Calculated properties

C [Fd-3m], Mo on C's site, charge 0, spin 1, about Td symmetry by DD-PBE0 on HSE06 geometries => net spin magnetization summed over all C sites 0.55 electrons, net spin magnetization summed over all Mo sites 1.45 electrons
4H-SiC, C-on-Si antisite adjacent to a substitutional Cl impurity at the C site, 4H phase, S = 1/2 center at the C h site and Si k site, net charge 0 e, local symmetry close to Cs by r2SCAN on HSE06 geometries => net spin magnetization summed over all C sites 0.29 electrons, net spin magnetization summed over all Cl sites 0.02 electrons, net spin magnetization summed over all Si sites 0.69 electrons
beta-Si₃N₄, substitutional C impurity at the Si site adjacent to a substitutional Ti impurity at the Si site, net charge -1, electron spin 1/2, roughly Cs local symmetry by HSE06 => net spin magnetization summed over all C sites 0.01 electrons, net spin magnetization summed over all N sites 0.08 electrons, net spin magnetization summed over all Si sites 0.04 electrons, net spin magnetization summed over all Ti sites 0.87 electrons
monoclinic ZrO₂, substitutional C impurity at the O site adjacent to a substitutional Ge impurity at the Zr site, q = +1, S = 1/2, 4-fold coordinated O site with a mean Zr–O distance of 2.21 Å, approximate C1 symmetry by DD-PBE0 on HSE06 geometries (remark: this charge is never the stable one) => net spin magnetization summed over all C sites 0.72 electrons, net spin magnetization summed over all Ge sites 0.01 electrons, net spin magnetization summed over all O sites 0.22 electrons, net spin magnetization summed over all Zr sites 0.05 electrons
α-quartz SiO₂ [P3₂21], substitutional C impurity at the Si site adjacent to the Na interstitial, charge state 0, total spin 1/2, approximate point group C1 by HSE06 => net spin magnetization summed over all C sites 0.67 electrons, net spin magnetization summed over all Na sites 0.01 electrons, net spin magnetization summed over all O sites 0.29 electrons, net spin magnetization summed over all Si sites 0.03 electrons
monoclinic HfO₂, substitutional C impurity at the O site adjacent to a substitutional Nb impurity at the Hf site, q = -2, S = 1/2, 4-fold coordinated O site with a mean Hf–O distance of 2.20 Å, approximate C1 symmetry by DD-PBE0 on HSE06 geometries => net spin magnetization summed over all C sites 0.00 electrons, net spin magnetization summed over all Hf sites 0.07 electrons, net spin magnetization summed over all Nb sites 0.74 electrons, net spin magnetization summed over all O sites 0.18 electrons